Calculated properties

gaseous Ru(PF3)2, name: bis(trifluorophosphine)ruthenium by ωB97M-V//ωB97X-D3(BJ) → Ru 4d share of the extra electron's orbital in the relaxed anion 55 %, P 3p share of the extra electron's orbital in the relaxed anion 18 %, P 3s share of the extra electron's orbital in the relaxed anion 12 %, F 2p share of the extra electron's orbital in the relaxed anion 7 %, share of the extra electron's orbital in the relaxed anion that lies outside the free atoms' occupied shells 8 %, root-mean-square radius of the extra electron's orbital in the relaxed anion 1.9 Å
gaseous RuF3Cl, name: chlorotrifluororuthenium by ωB97M-V//ωB97X-D3(BJ) → Ru 4d share of the extra electron's orbital in the relaxed anion 79 %, Ru 5s share of the extra electron's orbital in the relaxed anion 12 %, F 2p share of the extra electron's orbital in the relaxed anion 6 %, root-mean-square radius of the extra electron's orbital in the relaxed anion 1.2 Å
gaseous RuOBr, name: bromooxoruthenium by ωB97M-V//ωB97X-D3(BJ) → Ru 4d share of the extra electron's orbital in the relaxed anion 38 %, Ru 5s share of the extra electron's orbital in the relaxed anion 38 %, O 2p share of the extra electron's orbital in the relaxed anion 20 %, root-mean-square radius of the extra electron's orbital in the relaxed anion 1.6 Å
gaseous Ru(C2H4)(CO)3, name: tricarbonyl(ethylene)ruthenium by ωB97M-V//ωB97X-D3(BJ) → Ru 4d share of the extra electron's orbital in the relaxed anion 42 %, C 2p share of the extra electron's orbital in the relaxed anion 24 %, C 2s share of the extra electron's orbital in the relaxed anion 13 %, O 2p share of the extra electron's orbital in the relaxed anion 9 %, share of the extra electron's orbital in the relaxed anion that lies outside the free atoms' occupied shells 9 %, root-mean-square radius of the extra electron's orbital in the relaxed anion 1.8 Å
gaseous Ru(allyl)(cod), name: (allyl)(1,5-cyclooctadiene)ruthenium by ωB97M-V//ωB97X-D3(BJ) → Ru 4d share of the extra electron's orbital in the relaxed anion 86 %, H 1s share of the extra electron's orbital in the relaxed anion 6 %, C 2p share of the extra electron's orbital in the relaxed anion 6 %, root-mean-square radius of the extra electron's orbital in the relaxed anion 1.4 Å